* 4H-SiC (space group #186), complex of magnesium substituting for silicon and magnesium substituting for silicon (Mg_{Si}–Mg_{Si}), 4H polytype, charge -1, spin 3/2, on the hexagonal site of Si and the quasi-cubic site of Si, about C1 symmetry, nucleus: C with 2 Si at 1.80 Å and 2 Mg at 2.07 to 2.09 Å, with the most spin: PBEsol on HSE06 geometries isotropic ¹³C hyperfine coupling constant 12.6 MHz, dipolar part of the ¹³C hyperfine interaction, (A∥ − A_iso)/2 12.6 MHz, Voronoi spin population of the atom 0.561 electrons
* diamond-cubic Ge (space group #227), complex of sulfur at a substitutional site and oxygen in an interstitial position (S_{Ge}–O_{i}), at the measured lattice, charge +1, spin 1/2, about C1 symmetry, nucleus: O with 2 Ge at 1.76 to 1.80 Å, part of the defect, 3.68 Å from the atom with the most spin: r²SCAN on HSE06 geometries (remark: in a test radical the isotropic part was over 25% off the all-electron value) ¹⁷O isotropic hyperfine coupling constant -1.80 MHz, electron–nuclear dipolar coupling constant T for ¹⁷O (A∥ = A_iso + 2T) -0.58 MHz
* Si–O bond cleavage by HF in the low-k organosilicate cluster model Si(CH3)F2-OSiH3 in aqueous solution, 3 extra explicit H2O, [etchant] = 1 M, associative pathway: ωB97M-V/SMD//B3LYP-D4 (remark: this method missed its lab check) Gibbs energy ΔG of the post-reactive complex relative to the reactants at infinite separation (25 °C) 32.0 kJ mol⁻¹
* otherwise H-covered Si(111), band of the twist of SiH2 bonded to Cl and Si (one mode per cell) at the reacting site after the step SiH2Cl2(g) → SiH2Cl* + Cl* (at two neighbouring top atoms (bare Si and bare Si)), 1.2 nm² cell: PBEsol (remark: not checked against measurements; the product may have lower forms) IR band intensity per simulation cell (electric field along the surface normal) 0.2 km/mol
* monatomic hydrogen adsorbed on the Si-terminated (112) facet of tetragonal-phase WSi2 after adsorption of 16.9 fluorine atoms per square nanometer, periodic surface cell of 1.24 square nanometres: RPBE//rev-vdW-DF2 (remark: the same calculation in rev-vdW-DF2 missed its lab check on clean surfaces; the surface itself rearranges; the layer rearranges into a lower form than its reference; the layer has a lower arrangement that the search missed; may include a further rebuilding of the surface) E_f [reference species: H2(g)] -0.13 eV, adsorption energy relative to that on the clean surface (positive = destabilized) 0.39 eV
* near-interface Si dangling bond with three O back-bonds at SiO2/Si-strained Si0.75Ge0.25(110), 4.3 Å into the amorphous SiO2 from interface 2, total charge 0, reaction: Si-F + H2O → Si-OH + HF: RPBE (remark: one path at one site in one model; not checked against measurements) forward activation energy 1.22 eV, reverse reaction barrier 0.71 eV, ΔE_rxn 0.51 eV
* a-InGaZnO4 functionalized with OH at 6.9 groups/nm², O atom (in C4H13N2OSn; bonded to H and Sn; donating an H bond to O) of the adsorbed product of the step O-Sn(NMe2)3* + H2O → O-Sn(NMe2)2(OH)* + HNMe2 (earlier: Sn(NMe2)4 binds at O-H and loses NMe2 as HNMe2), 0.86 nm⁻² coverage: PBEsol ΔSCF on r²SCAN+rVV10 geometries (remark: its lab check passed, but had no case like this; one small patch, and a learned potential made the glass; the surface is metastable, as it has a lower form; the product may have lower forms) O 1s core-level binding energy (CLBE, from the surface's pre-adsorption vacuum level, aligned to one measured peak) 535.35 eV, O 1s binding energy shift relative to the substrate peak 0.71 eV
* amorphous indium gallium zinc oxide with an atomic ratio of In:Ga:Zn = 1:3:2, Zn atom (neighbours O at 2.03 and 2.11 Å; H at 1.58 Å; nearest metal Zn at 2.48 Å; 1.58 Å from the defect) at an O vacancy with one H 2.6 Å away (charge -1; as H on metal; the missing O was bonded to 1 Ga and 3 Zn; the metals nearest to the vacant site are Ga at 1.5 Å, Zn at 1.7 Å, Zn at 1.8 Å, Zn at 3.0 Å and Ga at 3.3 Å): r²SCAN ΔSCF (remark: not checked against measurements; a learned potential made the glass; metals trap two of the electrons, and in HSE06 such forms are almost never as stable as charge +1; without the cell's charged background, about 0.2 eV higher per unit of positive charge) E_B(Zn 2p) − ⟨E_B(Zn 2p, defect-free film)⟩ 0.44 eV